Simulation summary

| compound | case | method | remark | result |
|---|---|---|---|---|
| beta-silicon nitride | Au atom occupying a Si lattice site, charge +1, spin 1, about C1 symmetry, nucleus: N with 2 Si at 1.76 to 1.77 Å and 1 Au at 1.94 Å, with the most spin | r²SCAN on HSE06 geometries | in a test radical the isotropic part was over 25% off the all-electron value | isotropic ¹⁴N hyperfine coupling a 22.5 MHz; axial ¹⁴N hyperfine coupling b (A∥ = a + 2b) 11.6 MHz |
| hexagonal gallium nitride | complex of an Al atom occupying a Ga lattice site and a Ga monovacancy, charge -2, spin 1/2, about C1 symmetry, nucleus: N with 4 Ga at 1.95 to 1.97 Å, 2.97 Å from the atom with the most spin | r²SCAN on HSE06 geometries | in a test radical the isotropic part was over 25% off the all-electron value | isotropic ¹⁴N hyperfine coupling a 5.34 MHz; axial ¹⁴N hyperfine coupling b (A∥ = a + 2b) 2.09 MHz |
| sinoite (disilicon dinitride oxide) | Cu atom occupying a Si lattice site, charge -1, spin 1, about C1 symmetry, nucleus: N with 2 Si at 1.68 to 1.69 Å and 1 Cu at 1.91 Å, 1.91 Å from the atom with the most spin | DD-PBE0 on HSE06 geometries | - | isotropic ¹⁴N hyperfine coupling a 26.1 MHz; axial ¹⁴N hyperfine coupling b (A∥ = a + 2b) 5.79 MHz; quadrupole coupling eQVzz/h of ¹⁴N -2.80 MHz; net spin on the atom (in its Voronoi cell) 0.233 electrons |
| wurtzite aluminum nitride | N monovacancy, charge 0, spin 1/2, about Cs symmetry, nucleus: N with 4 Al at 1.88 to 1.89 Å, 1.88 Å from the atom with the most spin | PBEsol on HSE06 geometries | - | isotropic ¹⁴N hyperfine coupling a 24.5 MHz; axial ¹⁴N hyperfine coupling b (A∥ = a + 2b) 2.59 MHz; quadrupole coupling eQVzz/h of ¹⁴N -0.08 MHz; net spin on the atom (in its Voronoi cell) 0.059 electrons |